Computed values

| crystal | symmetry | theory | result |
|---|---|---|---|
| Zr2Ta3W | R-3m | r2SCAN | resistivity × MFP, worst axis 10.4 ×10⁻¹⁶ Ω m² |
| orthorhombic NbRhTe5 | Cmcm, No. 63 | r2SCAN+rVV10 | resistivity × MFP, worst axis 53.6 ×10⁻¹⁶ Ω m² |
| orthorhombic Y6AlS4 | Cmcm, No. 63 | r2SCAN | resistivity × MFP, worst axis 49.5 ×10⁻¹⁶ Ω m² |
| tetragonal Ni2Pt3Zn | P4/mmm, No. 123 | r2SCAN | resistivity × MFP, worst axis 13.1 ×10⁻¹⁶ Ω m²; current spin polarization 44 % |